Simulation summary

We ran r2SCAN meta-GGA on dihafnium sulfide in P63/mmc, no. 194 and found that its mean Bader charge on hafnium atoms is 0.72 e and its mean Bader charge on sulfur atoms is -1.44 e.

When Tl4ThTe4 in C2/m, no. 12 is calculated with r²SCAN+rVV10, the mean Bader charge on thallium atoms is 0.41 e, the mean Bader charge on thorium atoms is 2.03 e and the mean Bader charge on tellurium atoms is -0.92 e.

We ran r²SCAN+rVV10 on K2PaU2Se6 in C2/m, no. 12 and found that its mean Bader charge on potassium atoms is 0.81 e, its mean Bader charge on protactinium atoms is 2.05 e, its mean Bader charge on uranium atoms is 1.85 e and its mean Bader charge on selenium atoms is -1.23 e.

When C12H32O22Yb2 in P-1, no. 2 is calculated with r²SCAN+rVV10, the mean Bader charge on ytterbium atoms is 2.26 e, the mean Bader charge on hydrogen atoms is 0.42 e, the mean Bader charge on carbon atoms is 0.83 e and the mean Bader charge on oxygen atoms is -1.28 e.

We ran r2SCAN meta-GGA on Hf2AgAu in P4mm, no. 99 and found that its mean Bader charge on hafnium atoms is 0.97 e, its mean Bader charge on silver atoms is -0.65 e and its mean Bader charge on gold atoms is -1.18 e.

We ran r2SCAN meta-GGA on La2Zn3AlGe4 in P-4m2, no. 115 and found that its mean Bader charge on lanthanum atoms is 1.52 e, its mean Bader charge on zinc atoms is 0.04 e, its mean Bader charge on aluminum atoms is 1.19 e and its mean Bader charge on germanium atoms is -1.09 e.

We ran r²SCAN+rVV10 on C6H17Ag2N3O5S2 in P21, no. 4 and found that its mean Bader charge on silver atoms is 0.39 e, its mean Bader charge on carbon atoms is 0.67 e, its mean Bader charge on oxygen atoms is -1.28 e, its mean Bader charge on nitrogen atoms is -1.17 e, its mean Bader charge on hydrogen atoms is 0.35 e and its mean Bader charge on sulfur atoms is -0.42 e.

We ran r2SCAN meta-GGA on Co4Ni3 in Immm, no. 71 and found that its mean Bader charge on cobalt atoms is 0.11 e and its mean Bader charge on nickel atoms is -0.15 e.